DFT results

Task: estimate the HSE06 result for a nearest-neighbor Hf_Al–Mg_Al pair in corundum (Al2O3) (charge -1, spin 1/2, about C3 symmetry, nucleus: Al with 6 O at 1.85 to 1.98 Å, 5.07 Å from the atom with the most spin, mean of 3 alike) (remark: the isotropic part lacks core polarization).
Answer: a_iso(²⁷Al) 3.72 MHz and b(²⁷Al) = (A_∥ − A_iso)/2 0.29 MHz

Q: What does r2SCAN on HSE06 geometries give for Y on Al's site next to Zr on Al's site in wurtzite AlN (P63mc) (charge -1, spin 1, about Cs symmetry, nucleus: Al with 4 N at 1.86 to 1.94 Å, 3.31 Å from the atom with the most spin) (remark: sensitive to the k-mesh; the isotropic part lacks core polarization)?
A: The a_iso(²⁷Al) is 5.19 MHz and the b(²⁷Al) = (A_∥ − A_iso)/2 is 0.34 MHz.